Rh6Mg2C in No. 225, germanium-on-carbon substitution, 1 in every 4 substituted | LDA | density of states within about 0.4 eV of the Fermi level: 0.874 states/eV per atom
beta-MoGe2 | mBEEF | density of states within about 0.4 eV of the Fermi level: 0.200 states/eV per atom
Co2ZrMg(110) slab in No. 225, 8.6 Å thick | HSEsol+SOC | computed band gap: 0.00 eV
InGaAlN3 in P3m1, neutral Al-on-Ga antisite, 24-atom cell, from the pure elements | TPSS (remark: doubtful: it includes the strain energy of another functional's geometry) | formation energy: -1.88 eV
TlRbS in No. 12, neutral missing thallium atom, supercell size: 36 atoms | vdW-DF-cx | computed widest gap near the Fermi level: 1.532 eV | computed gap between filled and empty levels: 0.000 eV
ZnGeO3 in No. 62, cobalt-on-germanium substitution, 1 in every 8 substituted | r2SCAN+rVV10 (remark: doubtful: the run may have ended in a false, metastable or unconverged electronic or spin state) | net spin moment of the cell: 5 μB | largest spin moment on one atom: 3.203 μB
Nb2S5 in No. 15 | GGA-PBEsol | volume: 20.2 Å³/atom
AlCaSi(100) slab in No. 109, 12.6 Å thick | LDA (remark: doubtful: it includes the strain energy of another functional's geometry) | surface energy: 1.07 J/m2